DFT results

[scalar-relativistic r2SCAN] an isolated pair of neutral Mn and Cs atoms, lowest electronic state found, spin-unrestricted: expectation value of the S² operator with the atoms 2.2 Å apart = 6.25, expectation value of the S² operator with the atoms 2.4 Å apart = 6.33, expectation value of the S² operator with the atoms 2.6 Å apart = 6.41, expectation value of the S² operator with the atoms 2.8 Å apart = 6.50, expectation value of the S² operator with the atoms 3 Å apart = 6.58, expectation value of the S² operator with the atoms 3.25 Å apart = 6.66